Q: What does LAK on r2SCAN geometries give for an O atom (bonded to 1 In and 2 Ga; 2.89 Å from the defect) at an O vacancy holding one H (charge +1; as H on metal; the missing O was bonded to 1 In and 2 Ga; nearest metals Ga at 1.9 Å, In at 2.2 Å, Ga at 2.4 Å, Ga at 2.9 Å and Ga at 3.5 Å) in indium gallium oxide (amorphous, 1 In per 1 Ga) (remark: such values missed their lab check; a learned potential made the glass)?
A: The ¹⁷O quadrupolar coupling constant C_Q is 5.67 MHz.

Q: What does r2SCAN with semicore states give for an O atom (bonded to 3 Ga at 1.81 to 2.10 Å) in indium gallium oxide (amorphous, 1 In per 2 Ga) (no defects, quench #7) (remark: such values missed their lab check; a learned potential made the glass)?
A: The ¹⁷O quadrupolar coupling constant C_Q is 5.61 MHz.